First-principles data

## Hf2Zr2Al3 (Cmmm), Al_Hf⁰, 28 atoms per supercell
DFT-HSE06 results
DOS within ~0.4 eV of EF: 0.455 states/eV per atom

## Ga2PAs (Pm), Se_P (site 2 of 4), Se doping level: 25%
TASK results
theoretical widest DOS gap near the Fermi level EF: 1.357 eV
theoretical HOMO-LUMO energy gap ΔEHL: 0.000 eV
measured: undoped GaP0.5As0.5 (alloy, F-43m): band gap 2.05 eV

## Au3In, thin film exposing the (001) face, ≈10 Å thick, In → Al substitution at the outermost In sites
BEEF-vdW results
remark: doubtful
DOS within ~0.2 eV of EF: 0.356 states/eV per atom

## Rb2TaF2Br4(110) (C2/m), 11.9 Å thin film
HSE03+SOC results
work function: 3.8 eV

## Ca6Zn5Ga (Cmmm), V_Zn⁰ (site 1 of 3), 36 atoms per supercell
DFT-r2SCAN results
DOS within ~0.4 eV of EF: 0.596 states/eV per atom

## TlCrVI6 (P312)
DFT-PBEsol results
remark: without LO-TO splitting
ω_max(Γ): 221 cm^-1

## Ba5Ga2Al3Sn (P-6m2), neutral Sn vacancy, 44-atom cell, from the pure elements
DFT-HSE06 results
remark: doubtful: it includes the strain energy of another functional's geometry
ΔEf: 2.2 eV

## BiSBr (P21/m), freestanding sheet, layer count 2
HISS results
EA: 4.8 eV

## ScNi2Ag (P4/mmm), Ti_Sc, 1 of 8 replaced
DFT-r2SCAN results
cell length a: 3.977 Å
cell parameter along the c axis: 3.546 Å
mean distance between the dopant and its 12 nearest neighbours: 2.657 Å
atomic volume change ΔΩ/Ω0: -0.605 %

## ReTe2 (P-1)
rVV10 results
harmonic average of the effective mass of holes over crystal directions: 0.602 m₀

## Fe2Pd8Sb (C2/m)
DFT-r2SCAN results
DOS within ~0.4 eV of EF: 0.567 states/eV per atom
degree of spin polarisation around EF: -43.40 %
maximum local spin moment: 3.533 Bohr magnetons

## CdCu5As2S6Se2 (Pm), distant pair
HISS results
remark: doubtful: it includes the strain energy of another functional's geometry
defect–defect interaction energy (negative if attractive): -0.292 eV

## VSn2TaTe2Se6 (Pm)
v2-sregTM results
DOS within ~0.4 eV of EF: 0.455 states/eV per atom
degree of spin polarisation around EF: 31.05 %
maximum local spin moment: 1.433 Bohr magnetons

## Ti6TeSe (Pm-3)
SG4 results
incompressibility: 126 GPa

## LaYO2Te(100) (I4mm), 6.0 Å thin film
DFT-HSE06 results
remark: doubtful
work function: 3.3 eV

## CaPt4Ag (F-43m), Cd_Ag, 1 of 8 replaced
DFT-r2SCAN results
cell length a: 7.542 Å
mean distance between the dopant and its 16 nearest neighbours: 3.160 Å
atomic volume change ΔΩ/Ω0: 0.193 %